Formula & Space group & Theory & Result \\
\hline
tetragonal GeHf₃O₈ & No. 121 & r2SCAN meta-GGA & mean phonon frequency ⟨ω⟩ for Hf atoms 159 cm-1; mean phonon frequency ⟨ω⟩ for Ge atoms 297 cm-1; mean phonon frequency ⟨ω⟩ for O atoms 483 cm-1 \\
CsCl-type OsZr & - & r2SCAN meta-GGA & mean phonon frequency ⟨ω⟩ for Zr atoms 199 cm-1; mean phonon frequency ⟨ω⟩ for Os atoms 135 cm-1 \\
hexagonal FeMn₃O₈ & No. 186 & r²SCAN+U & mean phonon frequency ⟨ω⟩ for Mn atoms 335 cm-1; mean phonon frequency ⟨ω⟩ for Fe atoms 277 cm-1; mean phonon frequency ⟨ω⟩ for O atoms 479 cm-1 \\
orthorhombic CuSeSrTe₂Y & No. 63 & r²SCAN+rVV10 & mean phonon frequency ⟨ω⟩ for Sr atoms 97 cm-1; mean phonon frequency ⟨ω⟩ for Y atoms 137 cm-1; mean phonon frequency ⟨ω⟩ for Cu atoms 103 cm-1; mean phonon frequency ⟨ω⟩ for Te atoms 104 cm-1; mean phonon frequency ⟨ω⟩ for Se atoms 141 cm-1 \\
BaPtIrO6 & P312 & r2SCAN meta-GGA & mean phonon frequency ⟨ω⟩ for Ba atoms 91 cm-1; mean phonon frequency ⟨ω⟩ for Pt atoms 190 cm-1; mean phonon frequency ⟨ω⟩ for Ir atoms 198 cm-1; mean phonon frequency ⟨ω⟩ for O atoms 453 cm-1 \\
rhombohedral Mn₂O₁₂S₃ & No. 148 & r²SCAN+U & mean phonon frequency ⟨ω⟩ for Mn atoms 258 cm-1; mean phonon frequency ⟨ω⟩ for S atoms 669 cm-1; mean phonon frequency ⟨ω⟩ for O atoms 510 cm-1 \\
Nb2O3 & C2/c & r2SCAN meta-GGA & mean phonon frequency ⟨ω⟩ for Nb atoms 250 cm-1; mean phonon frequency ⟨ω⟩ for O atoms 453 cm-1 \\
trigonal MoO₆Ta₂ & No. 162 & r²SCAN+U & average phonon frequency ⟨ω⟩ 365 cm-1; ΘD from the first moment of the phonon DOS 701 K; largest phonon band gap 0 cm-1; phonon zero-point energy EZP 67.9 meV per atom; constant-volume specific heat (Cv, 298 K) 0.307 J g⁻¹ K⁻¹ \\